DFT results

compound & space group & theory & calculated lowest direct band-gap energy E$_{dir}$ [eV] \\
\hline
Cd2K2STeSe & Cm, #8 & GGA-PBEsol & 1.288 \\